DFT results

[DFT-r2SCAN] Si₂CGe(110) surface (space group Pmc2₁, orthorhombic), 15.1 Å thick film: E_vac − E_CBM = 4.30 eV